C16H12O10 in P-1, No. 2 by r²SCAN+rVV10 shifted to the HSE06 gap → absorption threshold for vertical transitions at α = 1 μm⁻¹ 3.68 eV, calculated absorption threshold measured from the band-gap energy 0.03 eV, absorption threshold for vertical transitions at α = 10 μm⁻¹ 3.87 eV, 589 nm absorption coefficient due to k-conserving transitions 0.00 per μm, ideal solar cell efficiency for a 0.5 μm thick absorber with direct absorption only 0.6 %